Calculated properties

Task: estimate the hybrid DFT (HSE06) result for interstitial H (charge 0; as H on metal; nearest metals Zn at 1.6 Å, Zn at 1.9 Å, In at 2.4 Å, Zn at 3.1 Å and Zn at 3.2 Å) in In-Zn-O in the amorphous phase (In:Zn at. ratio 1:1) (remark: not checked against measurements; a learned potential made the glass; the structure isn't a minimum in HSE06).
Answer: negative-U indicator E(q) − [E(q+1) + E(q−1)]/2, positive if this form is never stable, counting only the hydride at -1 2.39 eV

Q: What does hybrid DFT (HSE06) give for an O vacancy with one H 2.4 Å away (charge 0; as H on metal; the missing O was bonded to 2 In and 1 Zn; the metals nearest to the vacant site are In at 1.9 Å, In at 2.3 Å, Zn at 2.4 Å, In at 3.2 Å and Zn at 3.3 Å) in underdense amorphous InGaZnO₄ of density 5.53 g/cm³ (remark: not checked against measurements; a learned potential made the glass)?
A: The energy above the average of the two neighbouring charge states (positive values indicate a form that is never stable) is 0.51 eV.